{"formula": "CaNiSi₃", "sg": "I4mm", "xc": "r²SCAN", "theoretical density [g cm⁻³]": 3.816, "average nearest-neighbor distance [Å]": 2.421, "unit cell dimension a [Å]": 4.061, "lattice parameter c [Å]": 9.659, "⟨d⟩ from the Ni site to its 5 NNs [Å]": 2.282}
{"formula": "BeZnI₃Br", "sg": "P1", "xc": "HSE06+D3", "theoretical density [g cm⁻³]": 3.961, "average nearest-neighbor distance [Å]": 2.355, "unit cell dimension a [Å]": 6.134, "unit cell dimension b [Å]": 6.302, "lattice parameter c [Å]": 7.235, "mean I–neighbor distance (2 nearest neighbors) [Å]": 2.521}
{"formula": "Cs2Ag2TiTe4", "sg": "C222", "xc": "r²SCAN", "theoretical density [g cm⁻³]": 5.253, "average nearest-neighbor distance [Å]": 2.956, "unit cell dimension a [Å]": 6.578, "unit cell dimension b [Å]": 15.25, "lattice parameter c [Å]": 6.555, "⟨d⟩ from the Ag site to its 4 NNs [Å]": 2.807}
{"formula": "Ge₃ScGaTe₆", "sg": "R3m", "xc": "r2SCAN+rVV10", "theoretical density [g cm⁻³]": 5.949, "average nearest-neighbor distance [Å]": 2.805, "unit cell dimension a [Å]": 4.068, "lattice parameter c [Å]": 64.17, "⟨d⟩ from the Sc site to its 6 NNs [Å]": 2.921}
{"formula": "K₂ThPbSeS₃", "sg": "Pm", "xc": "r²SCAN", "theoretical density [g cm⁻³]": 4.873, "average nearest-neighbor distance [Å]": 2.937, "unit cell dimension a [Å]": 7.458, "unit cell dimension b [Å]": 4.296, "lattice parameter c [Å]": 7.764, "conventional unit-cell parameter β [deg]": 108.4}
{"formula": "VHfMoC₃", "sg": "P3̄m1", "xc": "r²SCAN", "theoretical density [g cm⁻³]": 9.515, "average nearest-neighbor distance [Å]": 2.165, "unit cell dimension a [Å]": 3.100, "lattice parameter c [Å]": 15.16, "⟨d⟩ from the Mo site to its 6 NNs [Å]": 2.188}
{"formula": "MgCdO2", "sg": "Pmmn", "xc": "r²SCAN", "theoretical density [g cm⁻³]": 6.195, "average nearest-neighbor distance [Å]": 2.143, "unit cell dimension a [Å]": 3.119, "unit cell dimension b [Å]": 4.513, "lattice parameter c [Å]": 6.427, "shortest interatomic distance involving Cd [Å]": 2.262}
{"formula": "Si5Ge", "sg": "P21", "xc": "r²SCAN", "theoretical density [g cm⁻³]": 3.148, "average nearest-neighbor distance [Å]": 2.384, "unit cell dimension a [Å]": 5.720, "unit cell dimension b [Å]": 5.720, "lattice parameter c [Å]": 6.871, "conventional unit-cell parameter β [deg]": 90.40}
{"formula": "KNa₂Sb", "sg": "R3m", "xc": "r²SCAN", "theoretical density [g cm⁻³]": 2.314, "average nearest-neighbor distance [Å]": 3.197, "unit cell dimension a [Å]": 5.351, "lattice parameter c [Å]": 17.95, "⟨d⟩ from the Sb site to its 10 NNs [Å]": 3.430}
{"formula": "KNa₃C₄N₄", "sg": "Fmm2", "xc": "r²SCAN", "theoretical density [g cm⁻³]": 1.690, "average nearest-neighbor distance [Å]": 1.638, "unit cell dimension a [Å]": 7.601, "unit cell dimension b [Å]": 11.31, "lattice parameter c [Å]": 9.698, "mean Na–neighbor distance (8 nearest neighbors) [Å]": 2.737}
{"formula": "YScCTe", "sg": "P3̄m1", "xc": "GGA-PBEsol", "theoretical density [g cm⁻³]": 5.800, "average nearest-neighbor distance [Å]": 2.569, "unit cell dimension a [Å]": 3.662, "lattice parameter c [Å]": 13.48, "⟨d⟩ from the Te site to its 6 NNs [Å]": 3.005}
{"formula": "GaBi3Se3Te3", "sg": "Pm", "xc": "r2SCAN+rVV10", "theoretical density [g cm⁻³]": 7.180, "average nearest-neighbor distance [Å]": 2.815, "unit cell dimension a [Å]": 7.288, "unit cell dimension b [Å]": 4.153, "lattice parameter c [Å]": 10.27, "conventional unit-cell parameter β [deg]": 101.6}